First-principles data

With HSE06, we obtain for neutral antisite silicon on the copper sublattice (site 3 of 5) in Cu5Si (pentacopper silicide) (Cm, #8) (Cu-rich case, periodic cell with 36 atoms) (remark: doubtful: it includes the strain energy of another functional's geometry) a defect formation enthalpy ΔH_f of 0.44 eV.
With HSE06, we obtain for a neutral N-on-C antisite (next to 2 Hf and 4 Ta) in Hf2Ta2C3N (Pmmm) (32-atom cell, from the pure elements) (remark: doubtful: it includes the strain energy of another functional's geometry) a defect formation enthalpy ΔH_f of -0.46 eV.
Calculations on a neutral Ca interstitial in Ca2TiRh4As3 (P-4m2) (30-atom cell, from the pure elements) with r²SCAN yield a defect formation enthalpy ΔH_f of 3.13 eV.
With MS0, we obtain for neutral antisite zinc on the cadmium sublattice in MgCdZn2O4 (I-4, #82) (32-atom cell, μ_i = μ_i(pure element)) (remark: doubtful: it includes the strain energy of another functional's geometry) a defect formation enthalpy ΔH_f of -0.88 eV.
With BEEF-vdW, we obtain for neutral interstitial hydrogen in Y2PdGa7 (P4mm, #99) (30-atom cell, μ_i = μ_i(pure element)) (remark: doubtful: it includes the strain energy of another functional's geometry) a defect formation enthalpy ΔH_f of 0.93 eV.
With MACE-MPA-0 (machine-learned potential), we obtain for a neutral Y-on-Ga antisite in Y4Ga2O (I4/mmm) (35-atom cell, from the pure elements) a defect formation enthalpy ΔH_f of 3.04 eV.
Calculations on a neutral palladium vacancy defect (site 4 of 4) in Mg2TaPd9 (P4/mmm, #123) (24-atom cell, μ_i = μ_i(pure element)) with PET-OMAD-S (machine-learned potential) yield a defect formation enthalpy ΔH_f of 2.00 eV.
Calculations on neutral interstitial hydrogen in Ca2SnBiO6 (R3, #146) (30-atom cell, μ_i = μ_i(pure element)) with r²SCAN yield a defect formation enthalpy ΔH_f of 1.36 eV.
With PET-OMat-S (machine-learned potential), we obtain for neutral antisite antimony on the nickel sublattice in C1b NiMnSb (24-atom cell, μ_i = μ_i(pure element)) a defect formation enthalpy ΔH_f of 3.67 eV.
With r²SCAN, we obtain for a neutral nickel vacancy defect (next to 4 Co, 2 Cu and 6 Ni) in CoNi4Cu3 (P2/m, #10) (32-atom cell, μ_i = μ_i(pure element)) a defect formation enthalpy ΔH_f of 1.66 eV.
With r²SCAN+rVV10, we obtain for a neutral niobium vacancy defect (site 3 of 5) in TaNb14Rh (P4/mmm, #123) (32-atom cell, μ_i = μ_i(pure element)) a defect formation enthalpy ΔH_f of 3.24 eV.
Calculations on a neutral palladium vacancy defect in Ba2YPdO6 (Fm-3m, #225) (40-atom cell, μ_i = μ_i(pure element)) with r²SCAN yield a defect formation enthalpy ΔH_f of 9.79 eV.
Calculations on a neutral ytterbium vacancy defect in YbAgO2 (R-3m, #166) (28-atom cell, μ_i = μ_i(pure element)) with MACE-MPA-0 (machine-learned potential) yield a defect formation enthalpy ΔH_f of 9.89 eV.
Calculations on a neutral C vacancy in GeSi6C (Pmm2) (32-atom cell, from the pure elements) with PBEsol yield a defect formation enthalpy ΔH_f of 0.37 eV.
Calculations on a neutral titanium vacancy defect (4-fold site) in BaTi4O6 (P4/mmm, #123) (33-atom cell, μ_i = μ_i(pure element)) with PBEsol yield a defect formation enthalpy ΔH_f of 3.18 eV.
Calculations on a neutral vanadium vacancy defect in PdV2S2Se4 (C2/m, #12) (27-atom cell, μ_i = μ_i(pure element)) with rVV10 yield a defect formation enthalpy ΔH_f of 3.92 eV.
With GAM, we obtain for neutral antisite copper on the indium sublattice in CuIn4AlO8 (F-43m, #216) (28-atom cell, μ_i = μ_i(pure element)) (remark: doubtful: it includes the strain energy of another functional's geometry) a defect formation enthalpy ΔH_f of 1.43 eV.
With PET-OMat-S (machine-learned potential), we obtain for a neutral Co vacancy (next to 6 Co, 2 Mo, 1 Ni and 3 Ta) in Ta2MoCo8Ni (P3m1) (36-atom cell, from the pure elements) a defect formation enthalpy ΔH_f of 1.30 eV.
Calculations on a neutral Pt-on-Ge antisite in Zr2PtGe2 (P4/mbm) (30-atom cell, from the pure elements) with revTPSS (remark: doubtful: it includes the strain energy of another functional's geometry) yield a defect formation enthalpy ΔH_f of -0.05 eV.
Calculations on a neutral niobium vacancy defect in Nb4AlB (P4/mcc, #124) (24-atom cell, μ_i = μ_i(pure element)) with SevenNet-0 (machine-learned potential) yield a defect formation enthalpy ΔH_f of 2.74 eV.
Calculations on a neutral niobium vacancy defect (site 3 of 7) in Nb13W3 (Amm2, #38) (Nb-rich case, periodic cell with 32 atoms) with r²SCAN+SOC (remark: doubtful: it includes the strain energy of another functional's geometry) yield a defect formation enthalpy ΔH_f of 3.32 eV.
With SevenNet-0 (machine-learned potential), we obtain for neutral interstitial oxygen in Ag14InSn (P4/mmm, #123) (32-atom cell, μ_i = μ_i(pure element)) a defect formation enthalpy ΔH_f of -0.57 eV.
Calculations on neutral antisite silicon on the carbon sublattice (site 4 of 8) in W3Si5C8 (Cm, #8) (32-atom cell, μ_i = μ_i(pure element)) with HSE06 (remark: doubtful: it includes the strain energy of another functional's geometry) yield a defect formation enthalpy ΔH_f of 2.19 eV.
Calculations on neutral antisite titanium on the hafnium sublattice in Hf3Zr3TiN8 (R-3m, #166) (30-atom cell, μ_i = μ_i(pure element)) with r²SCAN+SOC (remark: doubtful: it includes the strain energy of another functional's geometry) yield a defect formation enthalpy ΔH_f of 0.48 eV.
With r²SCAN+rVV10, we obtain for a neutral boron vacancy defect in LaZrNi8B2 (P6/mmm, #191) (36-atom cell, μ_i = μ_i(pure element)) a defect formation enthalpy ΔH_f of 1.16 eV.
With r²SCAN, we obtain for a neutral In-on-Ru antisite in RuIn2 (P4/mmm) (24-atom cell, In-rich) a defect formation enthalpy ΔH_f of 1.51 eV.
With LDA, we obtain for a neutral cadmium vacancy defect (next to 4 S) in Cd3S2Te (P3m1, #156) (24-atom cell, μ_i = μ_i(pure element)) (remark: doubtful: it includes the strain energy of another functional's geometry) a defect formation enthalpy ΔH_f of 3.31 eV.
Calculations on neutral antisite zinc on the zirconium sublattice in Zr2Zn3 (P4/mbm, #127) (Zr-rich case, periodic cell with 30 atoms) with r²SCAN yield a defect formation enthalpy ΔH_f of 2.18 eV.
Calculations on a neutral C interstitial in Ta3Nb2TiC6 (P1) (24-atom cell, from the pure elements) with PBEsol (remark: doubtful: it relaxed to a cell whose proportions differ from the given one's by over 8%) yield a defect formation enthalpy ΔH_f of 4.98 eV.
With MACE-MPA-0 (machine-learned potential), we obtain for neutral antisite arsenic on the gold sublattice in SrAuAs (P-6m2, #187) (24-atom cell, μ_i = μ_i(pure element)) a defect formation enthalpy ΔH_f of 0.92 eV.
With PET-MAD-S 1.6 (machine-learned potential), we obtain for neutral antisite zinc on the titanium sublattice (site 1 of 2) in Ti4Pd5Zn (P4/mmm, #123) (40-atom cell, μ_i = μ_i(pure element)) a defect formation enthalpy ΔH_f of 0.00 eV.
With PBEsol, we obtain for a neutral nitrogen vacancy defect (site 2 of 3) in In4N3P (P3m1, #156) (32-atom cell, μ_i = μ_i(pure element)) a defect formation enthalpy ΔH_f of 1.33 eV.